Computed values

## α-cristobalite SiO₂(101) with 4.9 single Si-OH groups per nm², reaction O-H* + BCl3 → O-BCl2* + HCl (first ligand exchange), slab model with a 1.63 nm² lateral cell
r2SCAN+rVV10 results
remark: not checked against measurements
adsorption energy before reaction (negative if bound): -0.67 eV
reaction energy (from the separated reactants to the separated products, at the best site found): -0.67 eV